Calculated properties

[ReO₃(OH)(H₂O)] species in an aqueous medium, distorted trigonal bipyramidal, singlet; B3LYP-D4/C-PCM with no outer waters; shortest bond length from Re to oxo 1.709 Å; longest bond length from Re to oxo 1.718 Å; bond distance between rhenium and the hydroxyl oxygen 1.892 Å; Re–OH2 bond length 2.414 Å